Computed values

Compound & Space group & Functional & Result & measured \\
\hline
AgRuO$_{3}$ & Pmmm, no. 47 & r²SCAN & wavelength (dip in reflectance) 400 nm; reflectance (dip in reflectance) 28 % & - \\
HfTi$_{2}$NiPd$_{3}$As$_{4}$ & Pm, no. 6 & r²SCAN & quadrupole coupling size (Ni) 12.5 MHz; highest NQR line (Ni) 6.24 MHz & - \\
NaInGeS4 & Cmcm & r2SCAN+rVV10 & mean Bader charge (Na) 0.86 e; mean Bader charge (In) 1.37 e; mean Bader charge (Ge) 1.47 e; mean Bader charge (S) -0.93 e & - \\
Ca2PtSn2 & C2/m & r²SCAN & states at the Fermi level per eV per atom of its element (Ca 3d) 0.25; states at the Fermi level per eV per atom of its element (Pt 5d) 0.23; states at the Fermi level per eV per atom of its element (Sn 5s) 0.023; states at the Fermi level per eV per atom of its element (Sn 5p) 0.40 & - \\
NbCrB$_{4}$ & Immm, no. 71 & r²SCAN & interband ε2 (0.5 eV) 67; interband ε2 (0.75 eV) 69; interband ε2 (1 eV) 58; interband ε2 (1.25 eV) 42; interband ε2 (1.5 eV) 34; interband ε2 (2 eV) 22 & - \\
C$_{16}$H$_{22}$N$_{8}$NiO$_{10}$ & P-1, no. 2 & HSE06 & theoretical band gap 4.13 eV & - \\
Ti$_{4}$Mn$_{3}$Au & P4/mmm, no. 123 & r²SCAN & colour CIELAB (L*) 79; colour CIELAB (a*) -2; colour CIELAB (b*) 2; colour CIELAB (C*) 3 & - \\
ZrCo2Ge2 & I4/mmm & r²SCAN & quadrupole coupling size (Co) 16.7 MHz; highest NQR line (Co) 3.58 MHz; field gradient Vzz (Ge) 5.75 ×10²¹ V/m²; field gradient's asymmetry (Ge) 0.00; quadrupole coupling size (Ge) 27.3 MHz; highest NQR line (Ge) 4.54 MHz & - \\
magnesium ferrite & Imma, no. 74 & HSE06 & sizes of the largest moments within atomic spheres (Fe) 3.99 μB & MgFe2O4 (spinel, Fd-3m): ordered moment = 2.48 μB (for Fe, Fe3+ on octahedral B site, 14 mol% Mg on A sites, neutron diffraction) \\
NpCoCaO₆ & No. 163 & r2SCAN+U & quadrupole coupling size (O) 3.41 MHz; highest NQR line (O) 0.907 MHz & - \\
double hexagonal close-packed cerium metal & P6$_{3}$/mmc, no. 194 & r²SCAN & interband ε2 (3 eV) 22; interband ε2 (5 eV) 4.3 & - \\
C$_{13}$H$_{13}$BrCuN$_{2}$O$_{2}$ & P-1, no. 2 & HSE06 & theoretical band gap 2.35 eV & - \\
ScNi$_{5}$B$_{2}$ & Immm, no. 71 & r²SCAN & colour CIELAB (L*) 83; colour CIELAB (a*) 0.00; colour CIELAB (b*) 4; colour CIELAB (C*) 4 & - \\
BaNb$_{10}$SiO$_{19}$ & P6$_{3}$, no. 173 & r²SCAN & electrons per atom (filled shells, O 2p) 4.9; band centre from the valence band top (filled shells, O 2p) -5.25 eV & - \\
NiRe$_{2}$O$_{8}$·4H$_{2}$O & P-1, no. 2 & r2SCAN+U+rVV10 & net magnetic moment 0.09 μB per atom & - \\
YZrCo2Zn & Imm2 & r²SCAN & log moment slope with log volume 2.85; hydrostatic bulk modulus 110 GPa & - \\